{"formula": "GeBiSbTe4", "sg": "R3m", "case": "sheet, 1 layer", "xc": "DFT (LDA)", "electron affinity [eV]": 4.47}
{"formula": "orthorhombic LiSbF2Br2", "sg": "Pmn2_1", "case": "(100) face, film thickness 5.9 Å", "xc": "DFT (LDA)", "electron affinity [eV]": 4.06}
{"formula": "rhombohedral ordered Cd0.8Hg0.2Te", "sg": "R3m", "case": "(11-20) face, film thickness 6.9 Å", "xc": "DFT-PBEsol", "electron affinity [eV]": 3.87}
{"formula": "MgZnO2", "sg": "R-3m", "case": "(11-20) surface, 4.5 Å film", "xc": "DFT-PBE", "electron affinity [eV]": 4.10}
{"formula": "orthorhombic ordered In0.5Ga0.5S0.5Te0.5", "sg": "Pmn2_1", "case": "(100) face, film thickness 6.1 Å", "xc": "PBE0@PBE", "electron affinity [eV]": 4.42}
{"formula": "trigonal Ga5AlN6", "sg": "P31m", "case": "(10-10) face, film thickness 4.8 Å", "xc": "DFT-PBE", "electron affinity [eV]": 4.24}
{"formula": "rhombohedral ordered Hg0.4Zn0.6S", "sg": "R3m", "case": "(11-20) face, film thickness 7.8 Å", "xc": "rev-vdW-DF2", "electron affinity [eV]": 4.51}
{"formula": "Cs2GeCl6", "case": "(111) film, about 11 Å thick, with silver in place of the outermost cesium", "xc": "DFT-PBE", "electron affinity [eV]": 5.69}
{"formula": "rhombohedral TlBiTe2", "sg": "R-3m", "case": "(11-20) face, film thickness 4.5 Å", "xc": "DFT-PBEsol", "electron affinity [eV]": 3.76}
{"formula": "beta-cristobalite SiO2", "sg": "I-42d", "case": "(110) face, film thickness 10.7 Å", "xc": "revPBE+D3(BJ)", "electron affinity [eV]": 4.23, "experimental value": "SiO2 (amorphous): electron affinity 0.9 eV (298 K)"}
{"formula": "3R-WS2", "sg": "R3m", "case": "sheet, 4-layer slab", "xc": "DFT-PBE", "remark": "doubtful", "electron affinity [eV]": 3.89}
{"formula": "ZrPtS2Se2", "case": "sheet", "xc": "DFT-HSE06", "remark": "doubtful", "electron affinity [eV]": 5.02}
{"formula": "wurtzite InSb", "sg": "P6_3mc", "case": "(10-10) face, film thickness 15.9 Å", "xc": "DFT-PBEsol", "electron affinity [eV]": 4.14, "experimental value": "InSb (phase not stated): electron affinity 4.59 eV (77 K)"}
{"formula": "ordered CrBr2.5Cl0.5", "case": "sheet", "xc": "DFT-PBE", "remark": "doubtful", "electron affinity [eV]": 4.56}
{"formula": "marcasite-type OsP2", "case": "(010) face, film thickness 11.8 Å", "xc": "WC", "electron affinity [eV]": 4.85}
{"formula": "SnGeSeTe", "sg": "Cm", "case": "(010) surface, 6.3 Å film", "xc": "DFT-PBE", "electron affinity [eV]": 4.08}
{"formula": "orthorhombic ordered Mg0.6Zn0.4O", "sg": "Immm", "case": "(010) face, film thickness 6.4 Å", "xc": "DFT-r2SCAN", "electron affinity [eV]": 2.25}
{"formula": "CrOBr", "case": "sheet", "xc": "revPBE", "electron affinity [eV]": 4.51}
{"formula": "tetragonal Al3As2Bi", "sg": "I-4m2", "case": "(100) face, film thickness 10.4 Å", "xc": "DFT-PBEsol", "electron affinity [eV]": 4.50}
{"formula": "PbSb2O6-type SrSb2O6", "sg": "P-31m", "case": "(11-20) face, film thickness 5.4 Å", "xc": "DFT-PBE", "electron affinity [eV]": 4.30}
{"formula": "trigonal EuMg2Bi2", "sg": "P-3m1", "case": "(0001) face, film thickness 15.3 Å", "xc": "r2SCAN+D4", "electron affinity [eV]": 2.93}
{"formula": "monoclinic HfSSe", "sg": "C2/m", "case": "sheet, 1L", "xc": "HSE06@PBE", "remark": "doubtful: the k-points may have missed a band edge, or a crossing of bands", "electron affinity [eV]": 4.62}
{"formula": "orthorhombic ordered Hf0.5Ti0.5NiSn", "sg": "Pmn2_1", "case": "(110) face, film thickness 3.8 Å", "xc": "WC", "electron affinity [eV]": 3.99}
{"formula": "AlHfN2F", "sg": "P-6m2", "case": "(11-20) surface, 10.0 Å film", "xc": "DFT-PBE", "electron affinity [eV]": 3.83}